We ran r2SCAN ΔSCF on r2SCAN+rVV10 geometries on a surface Ru atom (bonded to 9 Ru, and to Cl and Ta of the adsorbate; 0.1 Å above the adsorbate-free surface's top heavy atom; one of 2 alike) beside intact adsorbed TaCl5 on clean Ru(0001) (adsorption density 0.99 nm⁻²) (remark: its lab check passed, but had no case like this) and found that its Ru 3d5/2 BE (vs. EF, one-point calibration to experiment) is 279.75 eV, its EB(Ru 3d5/2) − EB(substrate Ru 3d5/2) is -0.24 eV, its Ru 3d5/2 CLS in the initial-state approximation, relative to the substrate peak is -0.22 eV and its Ru 3d5/2 core-level shift from the substrate line (final-state part only) is -0.02 eV.
We ran r2SCAN+rVV10 on the etch step (*N)2(*NCl)GaCl → the surface without it + GaCl(g) (GaCl leaving; once the site has reacted with 1 Cl2) on uncovered GaN (10-10) crystal face (0.99 nm² surface cell) (remark: it's only for a move to another site; the saddle may be that of another motion) and found that its zero-point correction to the activation barrier is -0.05 eV.